Computed values

formula & space group & system & expt. & method & remark & result \\
\hline
TlSi$_{18}$As$_{6}$ & P$\bar{3}$1m & - & - & r²SCAN & - & net moment 0.00 μB/atom \\
YMn11Ge11O33(BO3) & P1 & - & - & HSE06 & - & energy of formation -1.95 eV/atom \\
Cs$_{2}$Te & Pnma & - & band gap = 3.3 eV & HSE06 & - & calculated least direct gap 2.65 eV; calculated band gap with spin-orbit coupling 2.51 eV \\
CrMn$_{5}$RhIr$_{5}$Pd & P4/mmm & - & - & r²SCAN & - & bulk modulus 208 GPa \\
Ce3SbN & P63/mmc & - & - & r²SCAN & - & net moment 0.00 μB/atom \\
HgCdIn$_{4}$Se$_{8}$ & F$\bar{4}$3m & - & - & HSE06 & - & calculated band gap 0.66 eV \\
TiVO3 & R3c & (11-23) surface & - & r²SCAN & - & surface energy 1.63 J/m2 \\
BSF & P$\bar{3}$m1 & - & - & HSE06 & - & calculated least direct gap 5.78 eV \\
Sr2ZnO3 & Immm & - & - & r2SCAN+U & - & shear modulus 52 GPa; Young's modulus 133 GPa \\
Mn$_{3}$GeAs$_{2}$ & P6$_{3}$/mmc & - & - & r²SCAN & - & volume 17.1 Å³/atom \\
Mg$_{10}$Mn$_{3}$O$_{16}$ & C2/m & - & - & r2SCANh & - & largest atomic moment 2.59 μB; magnetisation 0.00 T; lead of parallel spins over the best other order -2 meV per magnetic atom \\
Ti2TaCN2 & Pmmn & - & - & r²SCAN & - & calculated band gap 0.00 eV \\
AgCN & R3m & (10$\bar{1}$0) surface & - & r2SCAN+rVV10 & - & surface energy 0.19 J/m2 \\
TiSi$_{2}$P$_{2}$SeS & Pnma & (100) surface & - & r²SCAN & - & adsorption energy of H2O by r2SCAN -0.09 eV \\
Gd$_{4}$SiO$_{4}$(AsO$_{4}$)$_{3}$ & P$\bar{4}$m2 & - & - & r²SCAN & the magnetic order is undecided & net moment 0.04 μB/atom \\
Mn$_{4}$Po$_{3}$Se & I$\bar{4}$2m & (112) surface, treated as non-magnetic & - & r²SCAN & may be polar & surface energy 0.40 J/m2 \\
Zr$_{2}$TlC MAX phase & - & - & - & r²SCAN & - & energy of formation -0.75 eV/atom \\
Rh3GaAs2 & P21/m & (001) surface & - & the study of adsorption in HSE06 (starting from r2SCAN+rVV10's structures) & - & adsorption energy of C by HSE06 2.45 eV \\
Zr5TlB8Bi & P3m1 & - & - & r2SCAN+rVV10 & - & shear modulus 84 GPa; Young's modulus 203 GPa \\
TlAgZn$_{14}$S$_{16}$ & Imm2 & - & - & r2SCANh & - & energy of formation -0.91 eV/atom \\
Hf$_{15}$NbGe$_{16}$ & Cm & - & - & r²SCAN & - & density 11.30 g/cm³; energy above competing phases 30 meV/atom; cohesive energy 5.79 eV/atom; states at Fermi level 0.26 per eV per atom \\
RbKCu$_{2}$Te$_{2}$ & Cm & - & - & r²SCAN & - & shear modulus 9 GPa; Young's modulus 24 GPa \\
BeWN$_{2}$ & R3m & - & - & r²SCAN & - & net moment 0.00 μB/atom \\
Ba$_{3}$SiO$_{5}$ & I4/mcm & - & - & r2SCAN+rVV10 & - & net moment 0.00 μB/atom \\